Calculated properties

G₀W₀@r2SCAN (with r2SCAN's spin-orbit coupling added) run on WNbONI₄ [P1] finished: calculated lowest direct energy gap at the G0W0 level including spin–orbit interaction = 2.44 eV, calculated G₀W₀+SOC gap difference Eg(direct) − Eg(fundamental) = 0.17 eV